DFT results

hexagonal BN, O substitutional on N, at the measured lattice, charge 0, spin 1/2, about Cs symmetry, nucleus: O with 3 B at 1.44 to 1.61 Å, part of the defect, 1.61 Å from the atom with the most spin by PBEsol on HSE06 geometries -> isotropic hyperfine interaction with the oxygen-17 nucleus -73.6 MHz, ¹⁷O dipolar hyperfine coupling T (A∥ = a_iso + 2T) -4.15 MHz, electric quadrupole interaction constant eQV_zz/h of O-17 4.66 MHz, Voronoi atomic spin population ρ 0.049 electrons
second transition state in the aqueous oxidation of the Si-Si bond of Si(SiH3)2(OH)-SiH3 (a cluster model of silicon) by HO2⁻, 6 further explicit waters, etchant at 1 mol/L, multistep oxidation; at this point: Si-O forms, Si-Si breaks, O-O breaks and H transfer by ωB97M-V/SMD//B3LYP-D4 -> Wiberg bond order between the central Si and the leaving Si 0.67, partial charge on the central Si from IAO population analysis 0.79 e, q_IAO(leaving Si) 0.23 e
clean (111) surface of copper, reaction Ta(NMe2)5 → C10H29N5Ta* + H* (by C-H scission; Ta(NMe2)5 = pentakis(dimethylamido)tantalum) at a full inhibitor layer of acetylacetone (enol) (bound by Hacac → C5H7O2* + ½ H2; 2.7 per nm²), surface cell area 1.48 nm² by r2SCAN+rVV10 (remark: not checked against measurements; an unconfirmed saddle; the inhibitors move aside, over an unknown barrier) -> transition-state level, with the zero of energy at the separated reactants 0.86 eV, activation energy from the adsorbed state 1.54 eV, ΔE_TS, inhibited minus uninhibited surface, each at its best site 1.51 eV
the gas-phase reaction cyclo[C(CH2CH3)(SiH3)CHCHCHCH] → cyclo[CH(CH2CH3)CHCHCHCH] + SiH2 by r2SCAN+rVV10//PBE0-D3(BJ) (remark: the same calculation in ωB97M-V missed its lab check on main-group barriers; the saddle lies below the separated products) -> enthalpy of activation at 298 K for a single step 256.3 kJ mol⁻¹